Computed values

Compound, Case, Functional, Remark, Result
"amorphous multicomponent oxide with In, Ga and Zn cations in a mole ratio of 10:1:1", "O atom (bonded to 2 In and 1 Ga; 2.75 Å from the defect) at an O vacancy (charge 0; the missing O was bonded to 2 In, 1 Ga and 1 Zn; nearest metals In at 1.4 Å, Ga at 1.7 Å, In at 2.5 Å, Zn at 2.6 Å and In at 3.5 Å)", HSE06 on r²SCAN geometries, such values missed their lab check; a learned potential made the glass, C_Q(¹⁷O) 4.73 MHz
BSG oxide with a 4:15 B-to-Si atomic ratio (simulation cell Si30B8O72), "reaction B-O + H2 → B-H + H-O of one molecule with one B-O bond, at one 1.38 Å bond picked for a low product, with the attacked B bonded to 3 O, and the leaving O to 2 B at an angle of 130° to the bond", rev-vdW-DF2 on r²SCAN+rVV10 geometries, the same calculation in r2SCAN+rVV10 missed its lab check on reaction energies; the glass is a bond-switching model, energy of the product minus that of the free molecule plus the empty glass 0.36 eV
β-Si3N4(0001) with 6.0 NH2 and 6.0 NH per nm², "band of the bend of NH bonded to two Si (the highest in wavenumber of 3 such; one mode per cell) at the reacting site after the step N-H* + HfBr4 → N-HfBr3* + HBr, 1.5 nm² cell", r²SCAN+rVV10, such values missed their lab check in r2SCAN+rVV10; the product may have lower forms, wave number (harmonic) 1268 cm⁻¹
argutite (germanium dioxide), "Tc(Ge), charge -1, spin 1, about D2h symmetry, nucleus: Ge with 6 O at 1.85 to 1.93 Å, 3.42 Å from the atom with the most spin, mean of 4 alike", HSE06, "rough, as it's sensitive to the k-mesh; the isotropic part lacks core polarization", smallest-magnitude principal value of the ⁷³Ge hyperfine tensor 2.34 MHz; intermediate-magnitude principal value of the ⁷³Ge hyperfine tensor 2.45 MHz; ⁷³Ge principal hyperfine coupling constant (largest in magnitude) 2.54 MHz
baddeleyite-type hafnium oxide, "nearest-neighbor Si(Hf)–V(O) pair, on the O site with 3 Hf neighbours at a mean 2.08 Å, net spin 1 μB at charge +1 and 0 μB at charge 0, in a metastable form at charge +1", DD-r²SCAN, "one charge is never the lowest (negative U); such barriers missed their lab check, and real ones can be far lower", "ΔEb for electron capture, q = +1 (classical, from potential energy curves along the configuration coordinate) 0.28 eV; Eb (Marcus), electron capture, q = +1 0.21 eV"
the reaction TiCpCl3(g) + 7/2 SiHCl3(g) + 6 H2(g) → TiSi2(s) + 3/2 SiCl2(g) + 5/2 C2H4(g) + 21/2 HCl(g), -, rev-vdW-DF2, "this method missed its lab check, putting depositions too far uphill", "E_elec(products) − E_elec(reactants) 10.83 eV; ΔrG at 200 °C, pi = 1 bar for every gas 7.82 eV; ΔrG at 300 °C, pi = 1 bar for every gas 7.15 eV; ΔrG at 400 °C, pi = 1 bar for every gas 6.50 eV"
Ir(MeCp)(chd) adsorbed on Ir(211) precovered with 5.5 H per nm², "1.82 nm² cell, chd: 1,3-cyclohexadiene", rev-vdW-DF2, "this method missed its lab check on clean surfaces; an adsorbate's ring lies on the surface, and has nearly left its metal", E_ads (negative if bound) -3.56 eV
"gallium zinc oxide (amorphous, 1 Ga per 1 Zn)", "O atom (of a hydroxyl; neighbours Ga at 1.90 Å (which has 5 O), Zn at 2.02 Å (4 O); H at 0.973 Å; 0.97 Å from the defect) at interstitial H (charge +1; as a hydroxyl; nearest metals Ga at 2.4 Å, Ga at 2.4 Å, Zn at 2.5 Å, Zn at 2.6 Å and Zn at 2.9 Å)", HSE06 ΔSCF on r²SCAN geometries, "a learned potential made the glass; without the cell's charged background, about 0.2 eV higher per unit of positive charge", O 1s BE shift vs. mean O BE of the defect-free film 1.06 eV